Calculated properties

## zinc-blende GaP, vacancy-H pair (V(P)–Hᵢ), charge +1, spin 1/2, about Cs symmetry, nucleus: P with 4 Ga at 2.34 to 2.36 Å, 2.34 Å from the atom with the most spin
DD-PBE0 on HSE06 geometries results
remark: this charge is never the stable one; the isotropic part lacks core polarization
³¹P Fermi contact hyperfine constant: 91.1 MHz
dipolar ³¹P hyperfine coupling T (A∥ = A_iso + 2T): 19.8 MHz